crystal; system; functional; remark; transition level (4+/3+) above E_v [eV]; transition level (4+/3+) below E_c [eV]; transition level (0/2-) above E_v [eV]; transition level (0/2-) below E_c [eV]
aluminum nitride (AlN); palladium interstitial; DD-RSH-CAM; "a lower state may be missing; less sure for a partly filled d or f shell; a charge may not be stable; this method missed its lab check"; 0.19; 6.20; 6.16; 0.24